First-principles data

Formula & Symmetry & Method & Result \\
\hline
RhMgSb & Pnma & r2SCAN meta-GGA & Sb-site Vzz 9.38 ×10²¹ V/m²; electric field gradient asymmetry η at the antimony nucleus 0.43; Sb quadrupolar coupling constant CQ (absolute value) 123 MHz; max. NQR freq. (Sb) 35.7 MHz \\
RbKOHCl & P2_1/m & r2SCAN meta-GGA & mean Bader charge on rubidium atoms 0.85 e; mean Bader charge on potassium atoms 0.85 e; mean Bader charge on oxygen atoms -1.34 e; mean Bader charge on hydrogen atoms 0.49 e; mean Bader charge on chlorine atoms -0.85 e \\
PtYAs & P6_3/mmc & r2SCAN meta-GGA & As-site Vzz -9.53 ×10²¹ V/m²; electric field gradient asymmetry η at the arsenic nucleus 0.00; As quadrupolar coupling constant CQ (absolute value) 71.7 MHz; max. NQR freq. (As) 35.8 MHz \\
NiZnCaF6 & P4_2nm & r²SCAN+U shifted to the HSE06 gap & direct absorption onset at α = 1 μm⁻¹ 6.50 eV; computed absorption onset relative to the band gap 0.05 eV; direct absorption onset at α = 10 μm⁻¹ 7.99 eV; direct absorption coefficient at 589 nm 0.00 per μm; photovoltaic efficiency limit of a 0.5 μm film from direct optical transitions 0.0 % \\
Al2La3 & Immm & r2SCAN meta-GGA & lightness in the CIE L*a*b* color space 82; a* coordinate in CIELAB color space -2; b* value 1; C* (CIELAB color) 2 \\
AlBaLiP2 & C2/m & HSE06 hybrid DFT & computed smallest direct band-gap energy Eg,dir 1.55 eV; computed band-gap energy (incl. SOC) 1.44 eV \\
cubic perovskite potassium magnesium trifluoride & - & HSE06 hybrid DFT & computed VBM–CBM gap 9.6 eV \\
distrontium stannate & Cmce & r2SCAN meta-GGA & Bader volume averaged over Sr sites 17.1 Å3; Bader volume averaged over Sn sites 9.4 Å3; Bader volume averaged over O sites 15.1 Å3 \\